Calculated properties

formula  system  theory  remark  net Ir gain per ALD cycle at a substrate temperature of 100 °C [atoms/nm²]  net Ir gain per ALD cycle at a substrate temperature of 200 °C [atoms/nm²]  net Ir gain per ALD cycle at a substrate temperature of 300 °C [atoms/nm²]  net Ir gain per ALD cycle at a substrate temperature of 400 °C [atoms/nm²]
thermal Ir ALD recipe on Ir(100) with Ir(HFAC)(CO)2 dosed first and CH3OH second  doses: 10 Pa for 2 s then 100 Pa for 10 s, with 5 s purges, hfac: hexafluoroacetylacetonate  a mean-field microkinetic model on optB88-vdW//rev-vdW-DF2 (worse than guessing on published processes)  this model missed its lab check; the model has no sink for the precursor's carbon, so any that stays limits growth; no growth of Ir, with solid C favoured; that may be false, as this functional puts deposition too far uphill  0.00  0.00  0.00  0.00